clean Cu(100) surface, surface Cu atom (bonded to 8 Cu, and to In of the adsorbate; level with the adsorbate-free surface's top heavy atom; one of 2 alike) beside reacted InMe3 (split into CH3In (on Cu) and 2 × CH3 (on Cu)), 0.99 nm⁻² coverage / PBEsol ΔSCF on r2SCAN+rVV10 geometries (remark: its lab check passed, but had no case like this; other products may be lower) / Cu 2p3/2 BE (vs. E$_F$, one-point calibration to experiment) 932.79 eV / binding energy offset of the copper 2p3/2 photoemission peak from the substrate's own peak -0.02 eV